DFT results

Al3PAsSb (Cm); GGA-PBEsol; G$_{VRH}$: 36.97 GPa; Young's modulus E in the Hill approximation: 94.13 GPa; Poisson's ratio (Voigt–Reuss–Hill average): 0.273; empirical Vickers hardness estimate: 5.582 GPa; longitudinal sound velocity v$_l$ (polycrystalline): 5.764 km/s
CdHg4Zn3S8 (R3m); Stillinger-Weber (force field); G$_{VRH}$: 29.77 GPa; Young's modulus E in the Hill approximation: 79.58 GPa; c$_{11}$: 126.8 GPa; c$_{12}$: 59.61 GPa; c$_{13}$: 57.34 GPa; c$_{33}$: 127.6 GPa
HfZrH4 (P4/mmm); PET-OMAD-S (machine-learned potential); G$_{VRH}$: 22.60 GPa; Young's modulus E in the Hill approximation: 64.46 GPa; maximum zone-centre phonon frequency ω$_{max}$ of the modelled cell: 1344 cm⁻¹; ΔH$_{mix}$ relative to ZrH$_2$ (I4/mmm) and HfH$_2$ (I4/mmm): 0.322 meV/atom; Poisson's ratio (Voigt–Reuss–Hill average): 0.426; longitudinal sound velocity v$_l$ (polycrystalline): 4.483 km/s
Zr$_4$PtAg (P4/mmm, #123); EAM (force field); G$_{VRH}$: 25.01 GPa; Young's modulus E in the Hill approximation: 70.12 GPa; c$_{11}$: 128.5 GPa; c$_{12}$: 109.3 GPa; c$_{13}$: 117.0 GPa; c$_{33}$: 126.8 GPa
Cs$_4$Au$_2$PBi (Amm2, #38); PET-MAD-S 1.6 (machine-learned potential); G$_{VRH}$: 5.81 GPa; Young's modulus E in the Hill approximation: 15.55 GPa; Poisson's ratio (Voigt–Reuss–Hill average): 0.338; longitudinal sound velocity v$_l$ (polycrystalline): 1.969 km/s; speed of sound (shear waves, polycrystal): 0.975 km/s; θ$_D$ from elastic constants: 95.63 K
GaAlBP$_3$ (Imm2, #44); PET-MAD-S 1.6 (machine-learned potential); G$_{VRH}$: 68.57 GPa; Young's modulus E in the Hill approximation: 167.8 GPa; Poisson's ratio (Voigt–Reuss–Hill average): 0.224; empirical Vickers hardness estimate: 10.35 GPa; longitudinal sound velocity v$_l$ (polycrystalline): 7.740 km/s; speed of sound (shear waves, polycrystal): 4.617 km/s
CaAgO2 (C2/m); r²SCAN; G$_{VRH}$: 47.55 GPa; Young's modulus E in the Hill approximation: 124.1 GPa; maximum zone-centre phonon frequency ω$_{max}$ of the modelled cell: 466.0 cm⁻¹; Poisson's ratio (Voigt–Reuss–Hill average): 0.305; longitudinal sound velocity v$_l$ (polycrystalline): 5.509 km/s; speed of sound (shear waves, polycrystal): 2.916 km/s
Ag$_2$TiInO$_4$ (C2/m, #12); MACE-MPA-0 (machine-learned potential) (remark: not the ground state); G$_{VRH}$: 26.07 GPa; Young's modulus E in the Hill approximation: 72.03 GPa; maximum zone-centre phonon frequency ω$_{max}$ of the modelled cell: 582.7 cm⁻¹; Poisson's ratio (Voigt–Reuss–Hill average): 0.382; longitudinal sound velocity v$_l$ (polycrystalline): 4.559 km/s; speed of sound (shear waves, polycrystal): 1.994 km/s
Ca2NbN3 (C2/c); PET-OMat-S+D3(BJ) (machine-learned potential); G$_{VRH}$: 51.02 GPa; Young's modulus E in the Hill approximation: 134.5 GPa; Poisson's ratio (Voigt–Reuss–Hill average): 0.318; longitudinal sound velocity v$_l$ (polycrystalline): 7.008 km/s; speed of sound (shear waves, polycrystal): 3.619 km/s; θ$_D$ from elastic constants: 486.1 K
YFClI (R3m, #160); rVV10; G$_{VRH}$: 15.78 GPa; Young's modulus E in the Hill approximation: 40.98 GPa; c$_{11}$: 98.37 GPa; c$_{12}$: 46.48 GPa; c$_{13}$: 11.12 GPa
Ga$_3$AlP$_2$Sb$_2$ (Cmm2, #35); GGA-PBEsol; G$_{VRH}$: 38.22 GPa; Young's modulus E in the Hill approximation: 95.93 GPa; Poisson's ratio (Voigt–Reuss–Hill average): 0.255; empirical Vickers hardness estimate: 5.771 GPa; longitudinal sound velocity v$_l$ (polycrystalline): 5.003 km/s
In$_6$GaP$_2$As$_5$ (R3m, #160); GGA-PBEsol; G$_{VRH}$: 28.73 GPa; Young's modulus E in the Hill approximation: 74.24 GPa; c$_{11}$: 101.9 GPa; c$_{12}$: 40.11 GPa; c$_{13}$: 34.25 GPa; c$_{33}$: 114.2 GPa
LiTcF$_6$ (Fm-3m, #225); SevenNet-0 (machine-learned potential); G$_{VRH}$: 6.08 GPa; Young's modulus E in the Hill approximation: 17.01 GPa; c$_{11}$: 30.04 GPa; c$_{12}$: 27.22 GPa; c$_{44}$: 14.20 GPa; Poisson's ratio (Voigt–Reuss–Hill average): 0.399
SrAg$_2$S$_2$ (I4$_1$/amd, #141); PET-OMAD-S (machine-learned potential); G$_{VRH}$: 15.51 GPa; Young's modulus E in the Hill approximation: 41.35 GPa; c$_{11}$: 68.06 GPa; c$_{12}$: 12.38 GPa; c$_{13}$: 28.61 GPa; c$_{33}$: 119.6 GPa
Ba4Se2BrCl3 (Cm); GGA-PBEsol; G$_{VRH}$: 13.94 GPa; Young's modulus E in the Hill approximation: 36.72 GPa; Poisson's ratio (Voigt–Reuss–Hill average): 0.317; longitudinal sound velocity v$_l$ (polycrystalline): 3.433 km/s; speed of sound (shear waves, polycrystal): 1.776 km/s
NaAgTe (Cmme, #67); MACE-MPA-0 (machine-learned potential) (remark: doubtful: it relaxed to a cell whose proportions differ from the given one's by over 8%); G$_{VRH}$: 5.11 GPa; Young's modulus E in the Hill approximation: 13.78 GPa; Poisson's ratio (Voigt–Reuss–Hill average): 0.348; longitudinal sound velocity v$_l$ (polycrystalline): 2.283 km/s; speed of sound (shear waves, polycrystal): 1.101 km/s; θ$_D$ from elastic constants: 113.8 K
Zr2Ir3In2 (R-3m); SevenNet-l3i5 (machine-learned potential); G$_{VRH}$: 35.70 GPa; Young's modulus E in the Hill approximation: 99.03 GPa; c$_{11}$: 210.5 GPa; c$_{12}$: 141.6 GPa; c$_{13}$: 101.6 GPa; c$_{33}$: 209.4 GPa
Ga$_5$PAs$_4$ (I-4, #82); PET-OMAD-S (machine-learned potential); G$_{VRH}$: 38.29 GPa; Young's modulus E in the Hill approximation: 96.32 GPa; c$_{11}$: 108.8 GPa; c$_{12}$: 40.32 GPa; c$_{13}$: 49.58 GPa; c$_{33}$: 100.2 GPa
Au2AgZn (P4mm); PET-MAD-S 1.6 (machine-learned potential) (remark: doubtful: it relaxed to a cell whose proportions differ from the given one's by over 8%); G$_{VRH}$: 20.48 GPa; Young's modulus E in the Hill approximation: 57.59 GPa; c$_{11}$: 122.3 GPa; c$_{12}$: 88.95 GPa; c$_{13}$: 97.52 GPa; c$_{33}$: 108.5 GPa
LaPtAs (P-6m2, #187); MACE-MPA-0 (machine-learned potential); G$_{VRH}$: 39.51 GPa; Young's modulus E in the Hill approximation: 104.4 GPa; c$_{11}$: 182.8 GPa; c$_{12}$: 98.96 GPa; c$_{13}$: 56.03 GPa; c$_{33}$: 124.6 GPa
Sr$_2$IrZn (Amm2, #38); PET-MAD-S 1.6 (machine-learned potential); G$_{VRH}$: 23.02 GPa; Young's modulus E in the Hill approximation: 56.15 GPa; Poisson's ratio (Voigt–Reuss–Hill average): 0.220; longitudinal sound velocity v$_l$ (polycrystalline): 3.152 km/s; speed of sound (shear waves, polycrystal): 1.889 km/s; θ$_D$ from elastic constants: 205.3 K
Hg$_2$Zn$_3$Se$_2$Te$_3$ (R3m, #160); PET-MAD-S 1.6 (machine-learned potential); G$_{VRH}$: 19.92 GPa; Young's modulus E in the Hill approximation: 52.30 GPa; c$_{11}$: 74.50 GPa; c$_{12}$: 31.62 GPa; c$_{13}$: 28.95 GPa; c$_{33}$: 92.53 GPa
PdAg$_2$I$_6$ (P-31m, #162); PET-MAD-S 1.6 (machine-learned potential); G$_{VRH}$: 6.26 GPa; Young's modulus E in the Hill approximation: 17.84 GPa; c$_{11}$: 49.33 GPa; c$_{12}$: 32.05 GPa; c$_{13}$: 33.33 GPa; c$_{33}$: 58.96 GPa
ZnCdTi4O10 (Amm2); SevenNet-0 (machine-learned potential); G$_{VRH}$: 19.50 GPa; Young's modulus E in the Hill approximation: 54.21 GPa; maximum zone-centre phonon frequency ω$_{max}$ of the modelled cell: 940.5 cm⁻¹; ΔH$_{mix}$ relative to ZnTi$_2$O$_5$ (Cmcm) and CdTi$_2$O$_5$ (Cmcm): 7.992 meV/atom; Poisson's ratio (Voigt–Reuss–Hill average): 0.390; longitudinal sound velocity v$_l$ (polycrystalline): 5.322 km/s
Sc$_2$SSe$_2$ (Immm, #71); GGA-PBEsol; G$_{VRH}$: 36.18 GPa; Young's modulus E in the Hill approximation: 88.85 GPa; Poisson's ratio (Voigt–Reuss–Hill average): 0.228; longitudinal sound velocity v$_l$ (polycrystalline): 4.961 km/s; speed of sound (shear waves, polycrystal): 2.945 km/s
Cd2SPo (I-42d); PET-MAD-S 1.6 (machine-learned potential); G$_{VRH}$: 13.48 GPa; Young's modulus E in the Hill approximation: 36.81 GPa; c$_{11}$: 56.50 GPa; c$_{12}$: 39.96 GPa; c$_{13}$: 40.43 GPa; c$_{33}$: 55.12 GPa
InGa$_4$P$_5$ (I-4m2, #119); PET-OMat-S+D3(BJ) (machine-learned potential); G$_{VRH}$: 43.47 GPa; Young's modulus E in the Hill approximation: 109.7 GPa; c$_{11}$: 143.4 GPa; c$_{12}$: 28.68 GPa; c$_{13}$: 57.70 GPa; c$_{33}$: 117.8 GPa
MgScS$_2$ (R-3m, #166); PET-OMAD-S (machine-learned potential); G$_{VRH}$: 49.82 GPa; Young's modulus E in the Hill approximation: 125.6 GPa; c$_{11}$: 147.1 GPa; c$_{12}$: 52.32 GPa; c$_{13}$: 61.14 GPa; c$_{33}$: 145.1 GPa
CsVBr$_6$ (C2/m, #12); PET-OMat-S (machine-learned potential); G$_{VRH}$: 3.51 GPa; Young's modulus E in the Hill approximation: 8.67 GPa; Poisson's ratio (Voigt–Reuss–Hill average): 0.235; longitudinal sound velocity v$_l$ (polycrystalline): 1.689 km/s; speed of sound (shear waves, polycrystal): 0.994 km/s; θ$_D$ from elastic constants: 96.92 K
V$_2$TiMoSi$_4$ (Pm, #6); MACE-MPA-0 (machine-learned potential); G$_{VRH}$: 82.45 GPa; Young's modulus E in the Hill approximation: 208.3 GPa; Poisson's ratio (Voigt–Reuss–Hill average): 0.263; longitudinal sound velocity v$_l$ (polycrystalline): 6.855 km/s; speed of sound (shear waves, polycrystal): 3.888 km/s; θ$_D$ from elastic constants: 538.9 K
MgCdRh2N2 (P4/mmm); PET-OMAD-S (machine-learned potential); G$_{VRH}$: 42.62 GPa; Young's modulus E in the Hill approximation: 116.8 GPa; c$_{11}$: 191.8 GPa; c$_{12}$: 64.26 GPa; c$_{13}$: 109.0 GPa; c$_{33}$: 600.4 GPa
Li$_2$ScRhO$_4$ (P2/m, #10); SevenNet-l3i5 (machine-learned potential); G$_{VRH}$: 40.98 GPa; Young's modulus E in the Hill approximation: 109.3 GPa; Poisson's ratio (Voigt–Reuss–Hill average): 0.334; longitudinal sound velocity v$_l$ (polycrystalline): 5.904 km/s; speed of sound (shear waves, polycrystal): 2.949 km/s; θ$_D$ from elastic constants: 458.0 K